DFT-PBEsol predicts that Fe2VTi (space group #123) (uniaxial ε_[001] = +3.6%, ε⊥ = 0) has a mean distance to the nearest neighbour of 2.497 Å, a shortest distance from Ti to its first shell of neighbours of 2.569 Å and a longest distance from Ti to its first shell of neighbours of 2.569 Å. DFT-r2SCAN predicts that Sn3Ag11NiSb (space group #6) (-2% equibiaxial strain in (100)) has a lattice constant a of 5.320 Å, a lattice constant b of 4.652 Å, a lattice constant c of 11.84 Å, a density of 9.771 g/cm³, a mean distance to the nearest neighbour of 2.819 Å and a shortest distance from Sb to its first shell of neighbours of 2.604 Å. PBE+D3(BJ) gives BiSb3Se2Te4 (space group #160) a volume of 30 Å³ per atom. DFT-PBE predicts that calcium titanium trioxide (CaTiO3) (space group #99) has an energy of formation of -3.1 eV per atom. Measurements on CaTiO3 (Pnma) find a formation enthalpy of -3.4422 eV/atom (298 K). DFT-PBEsol gives ZrTaSi4 (space group P2) an energy of formation of -0.6 eV per atom. RPBE+D3 predicts that ordered InGa0.5Al0.5Se3 (space group #187) has an energy of formation of -0.5 eV per atom. DFT-PBE gives Co3RuSi8 (space group #12) (pressure: 1.5 GPa) a theoretical band gap of 0.0 eV. MACE-MPA-0 (machine-learned potential) predicts that Co7Mo3Ti3 (space group #160) (ε_biax = +1.5% in the (11-20) plane, all other strains zero) has an energy relative to the unstrained cell of 7.148 meV/atom and a mean in-plane stress, positive in tension of 5.741 GPa.